DFT results

## LiMgSb (P42/mmc)
r²SCAN+rVV10 results
net spin moment: 0.00 μ_B/atom

## Fe3Te4 (R-3)
DFT-r2SCAN results
remark: the magnetic order is undecided
net spin moment: 1.02 μ_B/atom

## Bi2MgO6 (P321)
DFT-r2SCAN results
net spin moment: 0.00 μ_B/atom

## copper(I) perrhenate (Pnma)
r²SCAN+U+rVV10 results
net spin moment: 0.00 μ_B/atom

## MgIn10Se10S6 (Cm)
DFT-r2SCAN results
net spin moment: 0.00 μ_B/atom

## Bi2Se3 (P63mc)
r²SCAN+rVV10 results
net spin moment: 0.00 μ_B/atom

## Li₂Au₃ intermetallic (P4/m)
DFT (LDA) results
net spin moment: 0.00 μ_B/atom

## nickel gold germanide Ni₂₇Au₁₄Ge₁₀ (P3̄)
DFT-r2SCAN results
remark: the magnetic order is undecided
net spin moment: 0.03 μ_B/atom

## ZrIrAl intermetallic (Pnma)
DFT-r2SCAN results
net spin moment: 0.00 μ_B/atom

## Hf2AsTe (P63/mmc)
DFT-r2SCAN results
net spin moment: 0.00 μ_B/atom

## Ga₂SbAsSe₂ (P3m1)
DFT-r2SCAN results
net spin moment: 0.00 μ_B/atom

## potassium niobium selenide KNbSe₂ (R3m)
r²SCAN+rVV10 results
net spin moment: 0.00 μ_B/atom

## W₁₄Ta₁₄O₇₆Te (R3)
r²SCAN+rVV10 results
net spin moment: 0.00 μ_B/atom

## yttrium tin antimonide Y₂SnSb (Cmcm)
DFT-r2SCAN results
net spin moment: 0.00 μ_B/atom

## iron molybdenum oxide FeMo₂O₄ (I4₁/amd)
r²SCAN+U results
remark: the magnetic order is undecided
net spin moment: 0.00 μ_B/atom

## AlMnMo₂Ti₂Si₂ (I4/m)
DFT-r2SCAN results
net spin moment: 0.00 μ_B/atom